| formula | space group | case | method | average outward displacement of the defect's nearest neighbors [angstrom] | largest host-atom relaxation distance [angstrom] |
|---|---|---|---|---|---|
| stishovite (SiO2) | P4_2/mnm | V_{Si}^0 center, supercell size: 24 atoms | DFT (PBEsol) | 0.110 | 0.139 |
| Al2GaB3N3P3 | P31m | V_{P}^0 center, supercell size: 36 atoms | PBE+D3(BJ) | -0.106 | 0.108 |
| PdCu2O4 | C2/c | Pd_{Cu}^0 center, supercell size: 28 atoms | DFT (PBEsol) | 0.098 | 0.102 |
| HfZrNi2Sn2 | R3m | V_{Ni}^0 center (next to 1 Hf, 4 Sn and 3 Zr), supercell size: 24 atoms | DFT-LDA | -0.044 | 0.090 |
| Li4Zn4As3P | P-43m | neutral Zn vacancy, 24-atom cell | DFT (PBEsol) | 0.019 | 0.156 |
| Sn3Ge4Si3 | Cm | neutral Ge-on-Si antisite (next to 1 Ge and 3 Si), 30-atom cell | DFT (r2SCAN) | 0.045 | 0.047 |
| YIn3N4 | Pm-3m | V_{Y}^0 center, supercell size: 32 atoms | DFT (r2SCAN) | 0.063 | 0.067 |
| Ti4Al2CN | P-3m1 | V_{Ti}^0 center (next to 3 N), supercell size: 32 atoms | DFT (PBE) | 0.086 | 0.086 |
| Co7Al9 | Pm-3m | V_{Co}^0 center (site 2 of 3), supercell size: 32 atoms | DFT (PBEsol) | -0.049 | 0.079 |
| IrCoCu2Al4 | Cmm2 | V_{Ir}^0 center, supercell size: 32 atoms | DFT (PBEsol) | -0.022 | 0.095 |
| HfTaC2 | R-3m | neutral Ta-on-Hf antisite, 28-atom cell | DFT (PBE) | -0.033 | 0.034 |
| TaSiC2 | R3m | V_{C}^0 center (next to 3 Si and 1 Ta), supercell size: 28 atoms | DFT (PBE) | -0.089 | 0.367 |
| GaN | - | V_{N}^0 center, +4.5% biaxial strain in the (0001) plane, 36-atom supercell | DFT (PBE) | -0.002 | 0.161 |
| YSc2InN4 | I-4m2 | neutral N vacancy (next to 1 In, 3 Sc and 2 Y), 32-atom cell | DFT (PBE) | 0.041 | 0.183 |
| TiZrN2 | R-3m | V_{N}^0 center, supercell size: 28 atoms | DFT (PBE) | 0.087 | 0.124 |
| calcite-type GaBO3 | - | V_{B}^0 center, supercell size: 40 atoms | DFT (PBE) | 0.063 | 0.063 |